DFT results

compound & case & functional & remark & result \\
\hline
gas-phase formation of TiH₃F and HF from TiH₂F₂ and H₂ by protonolysis & - & ωB97M-V//ωB97X-D3(BJ) & this method missed its lab check on transition metals' reaction enthalpies & ΔH of reaction at 298 K 218.8 kJ mol⁻¹; molar Gibbs energy change on reaction at 100 °C and a pressure of 1 bar 212.2 kJ mol⁻¹; molar Gibbs energy change on reaction at 200 °C and a pressure of 1 bar 210.6 kJ mol⁻¹; molar Gibbs energy change on reaction at 300 °C and a pressure of 1 bar 209.1 kJ mol⁻¹; molar Gibbs energy change on reaction at 400 °C and a pressure of 1 bar 207.7 kJ mol⁻¹ \\
the gas-phase protolysis Ta(CH3O)(CH3)3Cl + CH3OH → Ta(CH3O)2(CH3)3 + HCl & - & r²SCAN-D4//ωB97X-D3(BJ) & the same calculation in ωB97M-V missed its lab check on transition metals' reaction enthalpies & ΔH of reaction at 298 K 2.3 kJ mol⁻¹ \\
gas-phase oxidative addition Rh(acac) + Cl2 → Rh(acac)Cl2 & acac: acetylacetonate & PBE0-D3(BJ)//ωB97X-D3(BJ) & the same calculation in ωB97M-V missed its lab check on transition metals' reaction enthalpies; a ground state's spin is unsure & ΔH of reaction at 298 K -328.3 kJ mol⁻¹ \\
gas-phase oxidative addition NbCp(CO)3 + CH3OH → NbH(CH3O)Cp(CO)3 & - & PBE0-D3(BJ)//ωB97X-D3(BJ) & the same calculation in ωB97M-V missed its lab check on transition metals' reaction enthalpies & ΔH of reaction at 298 K -60.7 kJ mol⁻¹ \\